First-principles data

dehydrated amorphous SiO2 with strained, exposed Si sites and 1.4 free OH/nm², C atom (bonded to 3 H and Si; C-Si 1.84 Å) of intact adsorbed SiMe2(NMe2)2, coverage 0.69 per nm²; r2SCAN ΔSCF on r2SCAN+rVV10 geometries (remark: not checked against measurements; one small patch, and a learned potential made the glass; the surface is metastable, as it has a lower form); core-level C 1s binding-energy shift (relative to C bonded to 3 H and Si in gaseous SiMe2(NMe2)2): 0.67 eV; initial-state part of the C 1s shift (relative to C bonded to 3 H and Si in gaseous SiMe2(NMe2)2): 1.50 eV; final-state (screening) part of the C 1s shift (relative to C bonded to 3 H and Si in gaseous SiMe2(NMe2)2): -0.83 eV